DFT results

r2SCAN run on ordered W₀.₅Mo₀.₅O₃ (Imma), +5.4% shear deformation between [010] and [001] finished: E_strain = 6.805 meV/atom, shear stress = 2.906 GPa